First-principles data

formula & symmetry & case & theory & result \\
\hline
Hg$_{3}$STe$_{2}$ & I-4m2 & - & Stillinger-Weber (force field) & V/N 30.6 Å^3/atom \\
copper gallium sulfide & P3m1 & -3% (0001) biaxial strain & PBE+D3 & strain-induced change in total energy 16.41 meV atom⁻¹; average in-plane stress (σ$_{xx}$ + σ$_{yy}$)/2 (tensile > 0) -4.679 GPa \\
CsW3O9 & P6/mmm & +1% uniaxial strain along [0001], other dimensions held & PBE & N(E) within ~0.4 eV of E$_{F}$ 0.123 states/eV per atom \\
alpha′-Ag3In & Pm-3m & - & PET-MAD-S 1.6 (machine-learned potential) & minimum optical phonon frequency ω$_{min}$ at the Γ point (imaginary modes negative) 92.84 cm⁻¹ \\
CaCu5 & F-43m & - & PBE & V/N 14.7 Å^3/atom \\
SnBiSbTe4 & - & sheet, +3% uniaxial strain in its plane, at right angles to a shortest lattice vector, other dimensions held & PBEsol & E$_{vac}$ − E$_{CBM}$ 4.62 eV \\
Li3PS4 & I-42m & +2% uniaxial strain along [110] & PET-OMat-S (machine-learned potential) & minimum optical phonon frequency ω$_{min}$ at the Γ point (imaginary modes negative) 101.2 cm⁻¹ \\
CsMgCl3 & R-3m & - & SevenNet-0 (machine-learned potential) & modulus of rigidity (Hill average) 9.17 GPa; Young's modulus (Voigt–Reuss–Hill average) 23.83 GPa; elastic modulus C$_{11}$ 29.92 GPa; elastic modulus C$_{12}$ 13.45 GPa; elastic modulus C$_{13}$ 11.44 GPa; elastic modulus C$_{33}$ 48.45 GPa \\